DFT results

At the DFT (PBE) level, LiCaMg₂ (space group P4/mmm) (+2.4% biaxial strain in the (001) plane) shows a strain normal to the (001) plane of -1.655 %. According to PET-OMat-S+D3(BJ) (machine-learned potential), Cu₃TaTe₃Se (space group R3m) (-2.4% biaxial strain in the (10-10) plane) has an energy relative to the unstrained cell of 6.613 meV/atom and a mean in-plane stress, positive in tension of -1.997 GPa. According to DFT (PBEsol), Ba₂Mn₂As₂O (space group P6₃/mmc) (remark: not the ground state; without LO-TO splitting) has a highest zone-center phonon frequency of 394 cm⁻¹. According to DFT (LDA), vanadium(III) chloride (space group R-3) has a net magnetic moment of 0.5 μB per atom.